| crystal | symmetry | theory | result |
|---|---|---|---|
| SnPtS3Te | P3m1, no. 156 | rev-vdW-DF2 | elastic constant C33 30.67 GPa; elastic constant C44 8.02 GPa; ν (Hill average) 0.308 |
| NiVSb2 | P63/mmc | r²SCAN | elastic constant C33 198.4 GPa; elastic constant C44 87.64 GPa; ν (Hill average) 0.287; longitudinal sound speed in the polycrystalline material 4.988 km s⁻¹; v_t (polycrystal) 2.727 km s⁻¹; θ_D from the mean sound velocity 343.4 K |